r2SCAN+rVV10 predicts that the (11-2) BaTl8 surface [#139] has an E_vac − E_F of 3.43 eV.

r2SCAN gives the (0001) Co2Al2Si surface [#164] (no spin) an E_vac − E_F of 4.41 eV.

r2SCAN predicts that the (20-1) Mo2Pd3 surface [#12] has an E_vac − E_F of 4.48 eV.

r2SCAN+rVV10 gives the (110) Li2ZnGe surface [#216] an E_vac − E_F of 2.79 eV.

r2SCAN predicts that the (100) Zr5Ge2Sb2 surface [#63] has an E_vac − E_F of 4.27 eV.

r2SCAN gives the (011) Hf3N2 surface [#71] an E_vac − E_F of 3.46 eV.

r2SCAN predicts that the (112) WPd7 surface [#139] has an E_vac − E_F of 4.79 eV.

r2SCAN gives the (20-1) Th2Re2Si2C surface [#12] an E_vac − E_F of 2.98 eV.

r2SCAN gives the (011) Zr2V3Si4 surface [#62] an E_vac − E_F of 3.99 eV.

r2SCAN gives the (100) surface of Hf3Zr2Al2Si2 [P21/c] an E_vac − E_F of 4.75 eV.

r2SCAN+rVV10 gives the (105) surface of LuNi2Ge2 [I4/mmm] (no spin) an E_vac − E_F of 4.28 eV.

PBEsol gives the (100) La2Pt4B surface [#11] an E_vac − E_F of 3.63 eV.

r2SCAN predicts that the (11-20) V5Ge3B surface [#193] has an E_vac − E_F of 4.68 eV.

r2SCAN gives the (10-2) surface of Li3MgAg6 [P21/m] an E_vac − E_F of 3.66 eV.

r2SCAN predicts that the (100) ScHf3C3N surface [#107] has an E_vac − E_F of 3.87 eV.

r2SCAN predicts that the (113) HfNiSi2 surface [#129] (no spin) has an E_vac − E_F of 4.17 eV.

r2SCAN gives the (110) surface of L12 Pt3In [Pm-3m] an E_vac − E_F of 4.71 eV.

LDA gives the (10-12) Zr5Sn3 surface [#193] an E_vac − E_F of 4.28 eV.

r2SCAN predicts that the (110) surface of TiNiZn2 [F-43m] (no spin) has an E_vac − E_F of 4.37 eV.

r2SCAN gives the (0001) D019 Ti3Ga surface an E_vac − E_F of 4.25 eV.

r2SCAN gives the (11-23) Hf4Ru5In surface [#166] an E_vac − E_F of 4.09 eV.

r2SCAN+rVV10 predicts that the (151) LaSnBi surface [#63] has an E_vac − E_F of 3.71 eV.

r2SCAN predicts that the (0001) HfTi3C2 surface [#164] has an E_vac − E_F of 4.62 eV.

r2SCAN gives the (021) V2Ru3Si surface [#65] an E_vac − E_F of 4.28 eV.

r2SCAN gives the (001) Mg5Rh6Ge surface [#71] an E_vac − E_F of 4.19 eV.

LDA predicts that the (0001) Re2N surface [#194] has an E_vac − E_F of 6.02 eV.

r2SCAN gives the (0001) Ba6Pd2Ag surface [#162] an E_vac − E_F of 2.71 eV.

r2SCAN gives the (312) MnCo2Ga4 surface [#123] an E_vac − E_F of 4.30 eV.

r2SCAN predicts that the (130) surface of Sc2CoSn6 [Cmmm] (no spin) has an E_vac − E_F of 4.37 eV.

r2SCAN predicts that the (20-1) surface of VReO4 [C2/m] has an E_vac − E_F of 5.81 eV.

r2SCAN+rVV10 gives the (102) surface of Cu2MnTe3 [Pmmn] an E_vac − E_F of 5.15 eV.

r2SCAN predicts that the (311) Sc2Ir5ZnB2 surface [#127] has an E_vac − E_F of 4.58 eV.